Computed values

## amorphous InGaZnO₄ generated with a cooling rate of 3 K/ps, Zn atom (bonded to 4 O; 2.37 Å from the defect) at interstitial H (charge +1; as a hydroxyl; nearest metals Zn at 2.4 Å, Zn at 2.4 Å, In at 2.6 Å, Zn at 2.7 Å and In at 2.9 Å)
HSE06 on r²SCAN geometries results
remark: such values missed their lab check; a learned potential made the glass
C_Q (e²qQ/h) of ⁶⁷Zn: -12.9 MHz